Computed values

wurtzite GaN in P63mc, Li on Ga's site next to Mn on Ga's site, charge 0, Cs symmetry, local vibrational mode: the 3rd highest of 7, mostly of atoms other than the defect's Li, in a phonon gap / DFT-r2SCAN (remark: its lab check passed, but had no case like this) / isotope shift of the harmonic wavenumber (⁶Li in place of ⁷Li at the defect's Li) 1.6 cm-1